## Si₀.₅Ge₀.₅(100)-2×1 surface with one hydrogen atom bonded to each end of every dimer, reaction Ge-H* + BCl3 → Ge-Cl* + BHCl2, surface cell area 1.22 nm²
r²SCAN+rVV10 results
remark: one random arrangement of the alloy
Ge–Cl separation at the saddle point for the bond that forms: 2.75 Å
B–H separation at the saddle point for the bond that forms: 1.25 Å
dTS(Ge–H) of the bond cleaved in the reaction: 1.92 Å
dTS(B–Cl) of the bond cleaved in the reaction: 1.90 Å
lower bound on ν_imag of the transition state: 148 1/cm
zero-point energy of the transition state less that of the separated reactants: 0.04 eV